{"formula": "second transition state in the aqueous cleavage of the Si-P bond of Si(OH)3-PH2 (a cluster model of phosphorus-doped silicon) by water", "case": "3 further explicit waters, in pure water, associative path; at this point: Si-P breaks and H transfer", "xc": "ωB97M-V/SMD//B3LYP-D4", "WBI(Si–P_leaving)": 0.31, "intrinsic atomic orbital partial charge on the central silicon atom [e]": 1.83, "IAO partial charge of the leaving phosphorus atom [e]": -0.62}
{"formula": "aqueous species Si(OH)3–PH2", "case": "before any attack on the bond shown by the dash", "xc": "ωB97M-V/SMD//B3LYP-D4", "WBI(Si–P_leaving)": 0.91, "intrinsic atomic orbital partial charge on the central silicon atom [e]": 1.67, "IAO partial charge of the leaving phosphorus atom [e]": -0.21, "ε_HOMO [eV]": -9.519, "LUMO energy (may be a diffuse state) [eV]": 0.674}